Calculated properties

BaPd₅As₂ (space group Immm) / r2SCAN meta-GGA / interband contribution to ε_2 at 3 eV 10 / interband contribution to ε_2 at 5 eV 4.9
CaAcMg₂ (space group Fm3̄m) / r2SCAN meta-GGA / interband contribution to ε_2 at 3 eV 9.0 / interband contribution to ε_2 at 5 eV 2.7
Pt₂TlSn (space group Pmmn) / r2SCAN meta-GGA / interband contribution to ε_2 at 0.5 eV 54 / interband contribution to ε_2 at 0.75 eV 23 / interband contribution to ε_2 at 1 eV 16 / interband contribution to ε_2 at 1.25 eV 17 / interband contribution to ε_2 at 1.5 eV 20 / interband contribution to ε_2 at 2 eV 15
Pd₄InSn₁₂ (space group Im3̄) / r2SCAN meta-GGA / interband contribution to ε_2 at 0.5 eV 171 / interband contribution to ε_2 at 0.75 eV 108 / interband contribution to ε_2 at 1 eV 83 / interband contribution to ε_2 at 1.25 eV 41 / interband contribution to ε_2 at 1.5 eV 30 / interband contribution to ε_2 at 2 eV 25
MgZr₂Ag (space group P4mm) / r2SCAN meta-GGA / interband contribution to ε_2 at 3 eV 13 / interband contribution to ε_2 at 5 eV 5.5
AgZn₄ (space group Immm) / r2SCAN meta-GGA / interband contribution to ε_2 at 3 eV 9.8 / interband contribution to ε_2 at 5 eV 2.1
Sc₂Mg₂CuAgAu₂ (space group P4̄m2) / r2SCAN meta-GGA / interband contribution to ε_2 at 3 eV 7.4 / interband contribution to ε_2 at 5 eV 8.2
HfNiRuZn (space group Pmmm) / r2SCAN meta-GGA / interband contribution to ε_2 at 3 eV 14 / interband contribution to ε_2 at 5 eV 11
ZrTi (space group Pmc21) / r2SCAN meta-GGA / interband contribution to ε_2 at 0.5 eV 99 / interband contribution to ε_2 at 0.75 eV 66 / interband contribution to ε_2 at 1 eV 54 / interband contribution to ε_2 at 1.25 eV 44 / interband contribution to ε_2 at 1.5 eV 34 / interband contribution to ε_2 at 2 eV 26
U₂Co₂In (space group P4/mbm) / r2SCAN meta-GGA / interband contribution to ε_2 at 0.5 eV 93 / interband contribution to ε_2 at 0.75 eV 54 / interband contribution to ε_2 at 1 eV 39 / interband contribution to ε_2 at 1.25 eV 34 / interband contribution to ε_2 at 1.5 eV 33 / interband contribution to ε_2 at 2 eV 27
Zr₅Si₂Bi (space group I4/mcm) / r2SCAN meta-GGA / interband contribution to ε_2 at 0.5 eV 65 / interband contribution to ε_2 at 0.75 eV 43 / interband contribution to ε_2 at 1 eV 25 / interband contribution to ε_2 at 1.25 eV 19 / interband contribution to ε_2 at 1.5 eV 20 / interband contribution to ε_2 at 2 eV 16
ZrTi₂Co (space group Pnma) / r2SCAN meta-GGA / interband contribution to ε_2 at 0.5 eV 77 / interband contribution to ε_2 at 0.75 eV 53 / interband contribution to ε_2 at 1 eV 41 / interband contribution to ε_2 at 1.25 eV 33 / interband contribution to ε_2 at 1.5 eV 30 / interband contribution to ε_2 at 2 eV 29
MgPd₃ (space group Pmmn) / r2SCAN meta-GGA / interband contribution to ε_2 at 0.5 eV 75 / interband contribution to ε_2 at 0.75 eV 50 / interband contribution to ε_2 at 1 eV 34 / interband contribution to ε_2 at 1.25 eV 27 / interband contribution to ε_2 at 1.5 eV 25 / interband contribution to ε_2 at 2 eV 20
Nb₂PtAu (space group I4/mmm) / r2SCAN meta-GGA / interband contribution to ε_2 at 0.5 eV 59 / interband contribution to ε_2 at 0.75 eV 42 / interband contribution to ε_2 at 1 eV 40 / interband contribution to ε_2 at 1.25 eV 38 / interband contribution to ε_2 at 1.5 eV 33 / interband contribution to ε_2 at 2 eV 21
SrPd₂AlSn (space group P4/nmm) / r2SCAN meta-GGA / interband contribution to ε_2 at 0.5 eV 93 / interband contribution to ε_2 at 0.75 eV 46 / interband contribution to ε_2 at 1 eV 24 / interband contribution to ε_2 at 1.25 eV 17 / interband contribution to ε_2 at 1.5 eV 12 / interband contribution to ε_2 at 2 eV 7.0
RhPdSn (space group P6₃/mmc) / r2SCAN meta-GGA / interband contribution to ε_2 at 0.5 eV 69 / interband contribution to ε_2 at 0.75 eV 48 / interband contribution to ε_2 at 1 eV 29 / interband contribution to ε_2 at 1.25 eV 18 / interband contribution to ε_2 at 1.5 eV 16 / interband contribution to ε_2 at 2 eV 15
Sr₂AgGe₃ (space group Fmmm) / r2SCAN meta-GGA / interband contribution to ε_2 at 3 eV 12 / interband contribution to ε_2 at 5 eV 7.2
Pt3In8Ga (space group Pm-3m) / r2SCAN meta-GGA / interband contribution to ε_2 at 0.5 eV 119 / interband contribution to ε_2 at 0.75 eV 58 / interband contribution to ε_2 at 1 eV 31 / interband contribution to ε_2 at 1.25 eV 20 / interband contribution to ε_2 at 1.5 eV 17 / interband contribution to ε_2 at 2 eV 21
AuGaGe (space group F-43m) / r2SCAN meta-GGA / interband contribution to ε_2 at 0.5 eV 34 / interband contribution to ε_2 at 0.75 eV 37 / interband contribution to ε_2 at 1 eV 39 / interband contribution to ε_2 at 1.25 eV 25 / interband contribution to ε_2 at 1.5 eV 21 / interband contribution to ε_2 at 2 eV 35
Sc₆SnSe₅ (space group C2/m) / r2SCAN meta-GGA / interband contribution to ε_2 at 0.5 eV 20 / interband contribution to ε_2 at 0.75 eV 6.1 / interband contribution to ε_2 at 1 eV 3.6 / interband contribution to ε_2 at 1.25 eV 3.3 / interband contribution to ε_2 at 1.5 eV 4.7 / interband contribution to ε_2 at 2 eV 9.6
InMo₃Se₃ (space group P6₃/m) / r2SCAN meta-GGA / interband contribution to ε_2 at 0.5 eV 0.01 / interband contribution to ε_2 at 0.75 eV 0.08 / interband contribution to ε_2 at 1 eV 0.82 / interband contribution to ε_2 at 1.25 eV 0.81 / interband contribution to ε_2 at 1.5 eV 4.4 / interband contribution to ε_2 at 2 eV 7.2
Sc3RuC4 (space group C2/m) / r2SCAN meta-GGA / interband contribution to ε_2 at 0.5 eV 9.9 / interband contribution to ε_2 at 0.75 eV 12 / interband contribution to ε_2 at 1 eV 11 / interband contribution to ε_2 at 1.25 eV 23 / interband contribution to ε_2 at 1.5 eV 20 / interband contribution to ε_2 at 2 eV 15
Sc₃Te₄ (space group Cmmm) / r2SCAN+rVV10 / interband contribution to ε_2 at 0.5 eV 0.75 / interband contribution to ε_2 at 0.75 eV 0.56 / interband contribution to ε_2 at 1 eV 1.5 / interband contribution to ε_2 at 1.25 eV 2.3 / interband contribution to ε_2 at 1.5 eV 3.9 / interband contribution to ε_2 at 2 eV 7.6
Sc₂Fe₃Ru (space group R3̄m) / r2SCAN meta-GGA / interband contribution to ε_2 at 3 eV 15 / interband contribution to ε_2 at 5 eV 8.2
ZrCoSi3 (space group Cmmm) / r2SCAN meta-GGA / interband contribution to ε_2 at 0.5 eV 45 / interband contribution to ε_2 at 0.75 eV 32 / interband contribution to ε_2 at 1 eV 22 / interband contribution to ε_2 at 1.25 eV 19 / interband contribution to ε_2 at 1.5 eV 16 / interband contribution to ε_2 at 2 eV 19
MnNi₅Zn₄ (space group P4/mmm) / r2SCAN meta-GGA / interband contribution to ε_2 at 3 eV 7.8 / interband contribution to ε_2 at 5 eV 7.6
Y2Cu3GaAl4 (space group P-4m2) / r2SCAN meta-GGA / interband contribution to ε_2 at 3 eV 15 / interband contribution to ε_2 at 5 eV 7.8
Sr₃Au₅ (space group Cmcm) / r2SCAN meta-GGA / interband contribution to ε_2 at 3 eV 7.1 / interband contribution to ε_2 at 5 eV 4.7
CaRu₄Si₂ (space group Cmmm) / r2SCAN meta-GGA / interband contribution to ε_2 at 3 eV 25 / interband contribution to ε_2 at 5 eV 7.4
Ni₂VGa (space group I4/mmm) / r2SCAN meta-GGA / interband contribution to ε_2 at 3 eV 22 / interband contribution to ε_2 at 5 eV 7.4
Y₂BiO₂ (space group I4/mmm) / r2SCAN meta-GGA / interband contribution to ε_2 at 3 eV 1.5 / interband contribution to ε_2 at 5 eV 8.3
Mg₄PtZn₃ (space group P4/mmm) / r2SCAN meta-GGA / interband contribution to ε_2 at 0.5 eV 95 / interband contribution to ε_2 at 0.75 eV 110 / interband contribution to ε_2 at 1 eV 76 / interband contribution to ε_2 at 1.25 eV 32 / interband contribution to ε_2 at 1.5 eV 23 / interband contribution to ε_2 at 2 eV 13